6H SiC(0001)B deposited on tetragonal Ba₂CaWO₆(101)
functional: r2SCAN+rVV10 with HSE06 band edges
band offset VBM(SiC) − VBM(Ba₂CaWO₆): 2.79 eV
band offset CBM(SiC) − CBM(Ba₂CaWO₆): 1.46 eV

cubic TlCl(110) deposited on rhombohedral Sb₂Te₂Se(0001)
functional: r2SCAN+rVV10 with HSE06 band edges
band offset VBM(TlCl) − VBM(Sb₂Te₂Se): -1.15 eV
band offset CBM(TlCl) − CBM(Sb₂Te₂Se): 0.904 eV

tetragonal Bi₂O₂Se(101) deposited on orthorhombic Na₂PtO₂(011)
functional: r2SCAN+rVV10 with HSE06 band edges
band offset VBM(Bi₂O₂Se) − VBM(Na₂PtO₂): -0.496 eV
band offset CBM(Bi₂O₂Se) − CBM(Na₂PtO₂): -2.74 eV

rhombohedral KPrS₂(10-11) deposited on rhombohedral Bi₂Te₂Se(0001), lattice match 2
functional: r2SCAN+rVV10 with HSE06 band edges
remark: 4f levels left out
band offset VBM(KPrS₂) − VBM(Bi₂Te₂Se): -0.549 eV
band offset CBM(KPrS₂) − CBM(Bi₂Te₂Se): 2.23 eV